HgSO4 [F-43m] was studied in DFT-PBEsol, where its ε(0) equals 5.8.

Within PET-OMat-S (machine-learned potential), ordered AlAs0.5Sb0.5 [P-4m2] is found to have an elastic stiffness constant C44 of 41.87 GPa, a ν (Hill average) of 0.259, an empirically estimated Vickers hardness of 4.937 GPa, a longitudinal sound speed in the polycrystalline material of 5.083 km s⁻¹, a speed of sound (shear waves, polycrystal) of 2.899 km s⁻¹ and a θD from elastic constants of 320.7 K.